[DFT-r2SCAN] Sr3TiAl2O9 in P-3m1, +0.5% biaxial strain in the (0001) plane: out-of-plane strain normal to (0001) = -0.310 %